Computed values

We ran r2SCAN on Mo2PdCu in P21 (no spin) and found that its density is 10.39 g/cm³, its cohesive energy is 4.86 eV/atom and its states at Fermi level is 0.522 per eV per atom.

When NbWCo2 in P-3 is calculated with r2SCAN, the density is 11.60 g/cm³, the energy above competing phases is 73 meV/atom and the cohesive energy is 5.96 eV/atom.

We ran r2SCAN+U+rVV10 on Sn2VO6 in C2/m and found that its density is 5.82 g/cm³ and its energy above competing phases is 273 meV/atom.

We ran r2SCAN on ScTa3N6 in Pmn21 and found that its density is 9.95 g/cm³, its energy above competing phases is 115 meV/atom and its cohesive energy is 7.00 eV/atom.

We ran r2SCAN on MgTcO3 in R-3 and found that its density is 5.29 g/cm³, its energy above competing phases is 13 meV/atom and its cohesive energy is 5.48 eV/atom.

We ran r2SCAN+rVV10 on BeGa2Te2 in Cm and found that its density is 5.34 g/cm³, its energy above competing phases is 30 meV/atom, its cohesive energy is 3.31 eV/atom and its states at Fermi level is 0.07 per eV per atom.

When BaCoTe3 in P21/m is calculated with r2SCAN, the density is 6.09 g/cm³, the energy above competing phases is 58 meV/atom, the cohesive energy is 3.61 eV/atom and the states at Fermi level is 0.35 per eV per atom.

When Bi2NiHfO6 in P21/c is calculated with r2SCAN+U+rVV10, the density is 9.84 g/cm³ and the energy above competing phases is 58 meV/atom.

We ran r2SCAN on CaIr2O5 in P42/mnm and found that its density is 8.84 g/cm³, its energy above competing phases is 89 meV/atom, its cohesive energy is 5.27 eV/atom and its states at Fermi level is 0.35 per eV per atom.

We ran r2SCAN+rVV10 on AuS in C2/m (NM calculation) and found that its density is 8.82 g/cm³ and its cohesive energy is 3.53 eV/atom.

We ran r2SCAN on NiPd8In3 in Fmmm and found that its density is 11.07 g/cm³, its energy above competing phases is 37 meV/atom, its cohesive energy is 4.16 eV/atom and its states at Fermi level is 0.45 per eV per atom.

We ran r2SCAN on Pd2InF7 in C2/c and found that its density is 5.03 g/cm³, its energy above competing phases is 74 meV/atom and its cohesive energy is 3.57 eV/atom.

We ran r2SCAN on In2TaO5 in P-1 and found that its density is 7.61 g/cm³, its energy above competing phases is 50 meV/atom and its cohesive energy is 5.68 eV/atom.

When LaTiAg6 in Pmm2 is calculated with r2SCAN, the density is 8.72 g/cm³, the energy above competing phases is 26 meV/atom, the cohesive energy is 3.36 eV/atom and the states at Fermi level is 0.48 per eV per atom.

When La2SiN2S2 in P-1 is calculated with r2SCAN+rVV10, the density is 4.46 g/cm³, the energy above competing phases is 50 meV/atom and the cohesive energy is 6.15 eV/atom.

When Ni3GeO5 in P-1 is calculated with r2SCAN+U, the density is 6.16 g/cm³ and the energy above competing phases is 42 meV/atom.